Calculated properties

| Compound | System | Theory | Remark | Bader charge of the Al atom [e] | Total Bader charge of the ligands [e] | Outward displacement of the Al atom [Å] | Length of the Al atom's shortest bond to the surface [Å] | Number of the Al atom's remaining bonds to the surface |
|---|---|---|---|---|---|---|---|---|
| alpha-AlF₃ (011̄2), 6-fold coordinated site | top Al atom (originally bonded to 6 F) carrying 1 CF3COO (the surface has 1 F fewer), 1.92 nm² cell | r²SCAN+rVV10 | - | 2.66 | -0.85 | -0.12 | 1.79 | 5 |
| F-terminated α-Al₂O₃(0001) (10.2 F/nm²) | top Al atom (originally bonded to 3 F and 3 O) carrying 3 SCH3 (the surface has 3 F fewer), in a rebuilt form of the surface, 1.37 nm² cell | r²SCAN+rVV10 | a state may be metastable; the surface has many rebuilt forms, and lower ones may exist | 2.48 | -2.25 | 0.15 | 1.88 | 3 |